Calculated properties

MoSSeTi (P3m1, #156) by DFT-LDA -> average DOS within approximately ±0.2 eV of the Fermi level 0.664 states/eV per atom, average band velocity magnitude at E<sub>F</sub> 3.918 10⁵ m/s